Cr$_5$RuV$_6$ (space group Immm) by r²SCAN => rigidity modulus 71 GPa, modulus of elasticity 185 GPa
Bi$_6$IO$_{12}$ (space group R-3) by r2SCAN+rVV10 => rigidity modulus 27 GPa, modulus of elasticity 72 GPa
AsGaSZn (space group R3m) by r2SCAN+rVV10 => rigidity modulus 42 GPa, modulus of elasticity 106 GPa
Ga$_3$Ni$_{12}$Sn (space group Im-3m) by r²SCAN => rigidity modulus 88 GPa, modulus of elasticity 231 GPa